Simulation summary

When the reaction Si-O + H2 → Si-H + H-O of one molecule with one Si-O bond in amorphous SiO2 (at one 1.63 Å bond picked as typical, with the attacked Si bonded to 4 O, and the leaving O to 2 Si at an angle of 142° to the bond) is calculated with r²SCAN on r²SCAN+rVV10 geometries (remark: the same calculation in r2SCAN+rVV10 missed its lab check on reaction energies; a learned potential made the glass), the overall reaction energy from the free gas molecule and guest-free glass to the product (negative if downhill) is 1.49 eV.